Crystal  Symmetry  System  Functional  Formation energy E_f [eV]
Ti₄PdS₈  C2/m  neutral Pd interstitial, vs. pure elements, 26 atoms/cell  PET-OMat-S (machine-learned potential)  -0.01